Calculated properties

We ran AM05 on Cr3C2N [P-62m, No. 189] ((0001)-plane biaxial strain: +0.8%) (remark: doubtful) and found that its volume is 8.0 Å^3/atom. When PTO [Pm-3m, No. 221] (lattice parameters set to PbZrO3 values) is calculated with GW (G₀W₀@PBE), the calculated lowest direct bandgap is 2.631 eV. We ran GGA-PBE on Sn3As4 [I-43d, No. 220] and found that its ΔHf is 0.11 eV per atom. When Ru7Pt [P4/mmm] is calculated with DFT-LDA, the electronic density of states near the Fermi level (within about 0.2 eV) is 1.756 states/eV per atom, the near-EF spin polarization is 0.55 % and the largest single-site spin moment (m_max) is 0.401 μ_B.